DFT results

At the HSE06 level, Cu on Ga's site in GaAl3P4 (P-43m) (an ordered alloy) (remark: this method missed its lab check on levels) shows an emission width at 300 K (hole capture at charge -2) of 0.25 eV.
According to r2SCAN, Hf at the Σ19 (116)[1-10] symmetric tilt grain boundary in bcc Mo (one solute atom per 0.61 nm²) (remark: only its sign was checked against measurements) has a Rice-Wang change in the work of separation per solute atom (negative if embrittling) (solute left where the cleavage finds it) of 0.67 eV and a change in the work of separation per area (solute left where the cleavage finds it) of 0.18 J/m².
According to r2SCAN ΔSCF, a Zn atom (with a share of the trapped electrons; neighbours O at 1.89, 1.89 and 1.93 Å; nearest metal Zn at 2.85 Å; 2.54 Å from the defect) at an O vacancy (charge 0; the missing O was bonded to 1 In and 3 Zn; nearest metals Zn at 1.5 Å, In at 1.9 Å, Zn at 2.3 Å, Zn at 2.5 Å and Zn at 3.7 Å) in amorphous multicomponent oxide with In, Ga and Zn cations in a mole ratio of 2:1:2 (remark: not checked against measurements; a learned potential made the glass) has a core-level Zn 2p binding-energy shift (relative to its element's mean in the defect-free film) of 0.51 eV.
According to LAK on r2SCAN geometries, an O atom (bonded to 1 Ga and 3 Zn; 2.93 Å from the defect) at an O vacancy holding one H (charge +1; as H on metal; the missing O was bonded to 2 Ga and 1 Zn; nearest metals Ga at 2.1 Å, Zn at 2.3 Å, Ga at 2.4 Å, Ga at 3.0 Å and Zn at 3.2 Å) in Ga-Zn-O in the amorphous phase (Ga:Zn at. ratio 1:2) (remark: such values missed their lab check; a learned potential made the glass; includes a lasting rearrangement of the glass) has a quadrupole coupling C_Q of ¹⁷O of -2.87 MHz.